Calculated properties

| Formula | Symmetry | Case | Method | Vacancy-induced Δμ_tot [Bohr magnetons] |
|---|---|---|---|---|
| Hf₃IrPtCuInSnSb | P3m1, #156 | neutral Cu vacancy | r2SCAN | 0.00 |